r²SCAN gives monoclinic NaOH·H2O (Cc, monoclinic) an energy relative to competing phases of 11 meV atom⁻¹.